Computed values

r²SCAN run on Fr4K2IBr5 [Cm] finished: calculated density = 4.331 g/cm^3, mean NN distance = 3.554 angstrom, lattice parameter a = 26.99 angstrom, unit-cell parameter b = 5.093 angstrom, lattice parameter c = 8.833 angstrom, ∠(a, c) of the conventional cell = 109.1 degrees
r²SCAN run on tetragonal MgCd3O4 [I4/mmm] finished: calculated density = 7.140 g/cm^3, mean NN distance = 2.227 angstrom, lattice parameter a = 4.609 angstrom, lattice parameter c = 9.319 angstrom, mean bond length between the Cd site and its 6 nearest neighbours = 2.345 angstrom
r²SCAN+rVV10 run on trigonal SnMo3Se2Te6 [P3m1] finished: calculated density = 7.148 g/cm^3, mean NN distance = 2.730 angstrom, lattice parameter a = 3.542 angstrom, lattice parameter c = 28.44 angstrom, mean bond length between the Sn site and its 6 nearest neighbours = 2.948 angstrom
r²SCAN run on monoclinic BaTa2O6 (barium metatantalate) [C2/m] finished: calculated density = 7.008 g/cm^3, mean NN distance = 1.968 angstrom, lattice parameter a = 9.928 angstrom, unit-cell parameter b = 3.901 angstrom, lattice parameter c = 7.872 angstrom, ∠(a, c) of the conventional cell = 112.3 degrees [measured: BaTa2O6 (hexagonal, P6/mmm): density = 7.65 g/cm³ (experimental density)]
r²SCAN run on tetragonal Pb2TiHfO6 [P4mm] (remark: doubtful) finished: calculated density = 9.077 g/cm^3, lattice parameter c = 8.412 angstrom, mean bond length between the Hf site and its 6 nearest neighbours = 2.101 angstrom
r²SCAN run on CsBeAs [P-6m2] finished: calculated density = 4.548 g/cm^3, mean NN distance = 2.754 angstrom, lattice parameter a = 3.916 angstrom, lattice parameter c = 5.963 angstrom, closest interatomic contact involving beryllium = 2.261 angstrom
r²SCAN run on hexagonal Y3LiNiCuAl3 [P-6] finished: calculated density = 4.510 g/cm^3, mean NN distance = 2.722 angstrom, lattice parameter a = 7.033 angstrom, lattice parameter c = 4.099 angstrom, mean bond length between the Li site and its 9 nearest neighbours = 2.946 angstrom
rVV10 run on monoclinic HgSbO2F [P21/m] finished: calculated density = 7.486 g/cm^3, mean NN distance = 2.106 angstrom, lattice parameter a = 5.502 angstrom, unit-cell parameter b = 4.134 angstrom, lattice parameter c = 7.398 angstrom, ∠(a, c) of the conventional cell = 100.1 degrees
HSE06+D3 run on triclinic BeZnIBr3 [P1] finished: calculated density = 3.699 g/cm^3, mean NN distance = 2.275 angstrom, lattice parameter a = 5.859 angstrom, unit-cell parameter b = 6.085 angstrom, lattice parameter c = 6.843 angstrom, mean I–neighbor distance (2 nearest neighbors) = 2.515 angstrom
r²SCAN run on tetragonal BeCu2Cl4 [I-42m] finished: calculated density = 3.287 g/cm^3, mean NN distance = 2.114 angstrom, lattice parameter a = 5.377 angstrom, lattice parameter c = 9.712 angstrom, mean bond length between the Cl site and its 3 nearest neighbours = 2.222 angstrom
r²SCAN run on CuAgCdSnS4 [I-4] finished: calculated density = 4.836 g/cm^3, mean NN distance = 2.377 angstrom, lattice parameter a = 5.720 angstrom, lattice parameter c = 11.14 angstrom, mean bond length between the Cd site and its 4 nearest neighbours = 2.562 angstrom
r²SCAN run on monoclinic CaMgSe2 [C2/m] finished: calculated density = 3.296 g/cm^3, mean NN distance = 2.680 angstrom, lattice parameter a = 14.15 angstrom, unit-cell parameter b = 4.665 angstrom, lattice parameter c = 8.405 angstrom, ∠(a, c) of the conventional cell = 126.2 degrees
r²SCAN run on tetragonal Cs4Li4Te3S [I4mm] finished: calculated density = 4.033 g/cm^3, mean NN distance = 3.026 angstrom, lattice parameter a = 6.990 angstrom, lattice parameter c = 16.42 angstrom, mean bond length between the S site and its 4 nearest neighbours = 2.553 angstrom
r²SCAN run on chalcopyrite silver gallium telluride finished: calculated density = 5.862 g/cm^3, mean NN distance = 2.678 angstrom, lattice parameter a = 6.356 angstrom, lattice parameter c = 12.14 angstrom, mean bond length between the Te site and its 4 nearest neighbours = 2.713 angstrom [measured: density = 6.08 g/cm³ (chalcopyrite, 298 K), a = 6.301, c = 11.96 Å (chalcopyrite, 298 K)]
r²SCAN run on TaZrC2 [Pmmn] finished: calculated density = 10.23 g/cm^3, mean NN distance = 2.252 angstrom, lattice parameter a = 3.230 angstrom, unit-cell parameter b = 4.589 angstrom, lattice parameter c = 6.488 angstrom, mean bond length between the Zr site and its 6 nearest neighbours = 2.325 angstrom
r²SCAN run on PdCu2Al [F-43m] finished: calculated density = 8.352 g/cm^3, mean NN distance = 2.562 angstrom, lattice parameter a = 5.917 angstrom, mean bond length between the Pd site and its 8 nearest neighbours = 2.562 angstrom
r²SCAN run on orthorhombic InVO4 (indium vanadate) [Pnc2] finished: calculated density = 5.584 g/cm^3, mean NN distance = 1.811 angstrom, lattice parameter a = 4.983 angstrom, unit-cell parameter b = 4.665 angstrom, lattice parameter c = 5.878 angstrom, mean bond length between the V site and its 4 nearest neighbours = 1.758 angstrom [measured: InVO4 (phase not stated): density = 4.61 g/cm³ (crystalline phase)]
r²SCAN run on monoclinic Rb2AgInI4 [P2/m] finished: calculated density = 4.364 g/cm^3, mean NN distance = 3.273 angstrom, lattice parameter a = 8.441 angstrom, unit-cell parameter b = 5.047 angstrom, lattice parameter c = 8.529 angstrom, ∠(a, c) of the conventional cell = 109.3 degrees
r²SCAN run on TiMo2NbC4 [Pmm2] finished: calculated density = 7.530 g/cm^3, mean NN distance = 2.173 angstrom, lattice parameter a = 3.096 angstrom, unit-cell parameter b = 4.371 angstrom, lattice parameter c = 6.205 angstrom, mean bond length between the Mo site and its 6 nearest neighbours = 2.191 angstrom
r²SCAN run on trigonal K2SeO3 [P-3m1] finished: calculated density = 2.975 g/cm^3, mean NN distance = 2.080 angstrom, lattice parameter a = 6.146 angstrom, lattice parameter c = 7.000 angstrom, mean Se–neighbor distance (3 nearest neighbors) = 1.692 angstrom [measured: K2SeO3 (phase not stated): density = 2.851 g/cm³]
r²SCAN run on monoclinic MgZnPbSnTe4 [P2/m] finished: calculated density = 6.585 g/cm^3, mean NN distance = 3.005 angstrom, lattice parameter a = 7.532 angstrom, unit-cell parameter b = 4.334 angstrom, lattice parameter c = 7.577 angstrom, ∠(a, c) of the conventional cell = 109.2 degrees
GGA-PBEsol run on monoclinic Sc2InN3 [P2/m] finished: calculated density = 5.848 g/cm^3, mean NN distance = 2.248 angstrom, lattice parameter a = 5.565 angstrom, unit-cell parameter b = 3.209 angstrom, lattice parameter c = 7.847 angstrom, ∠(a, c) of the conventional cell = 90.54 degrees
r²SCAN+rVV10 run on monoclinic W4Te5Se3 [Cm] finished: calculated density = 9.319 g/cm^3, mean NN distance = 2.611 angstrom, lattice parameter a = 28.49 angstrom, unit-cell parameter b = 3.446 angstrom, lattice parameter c = 5.952 angstrom, ∠(a, c) of the conventional cell = 100.9 degrees
r²SCAN run on tetragonal Sc2VMoGa2 [P-4m2] finished: calculated density = 5.905 g/cm^3, mean NN distance = 2.696 angstrom, lattice parameter a = 3.767 angstrom, lattice parameter c = 7.454 angstrom, mean bond length between the Sc site and its 5 nearest neighbours = 2.798 angstrom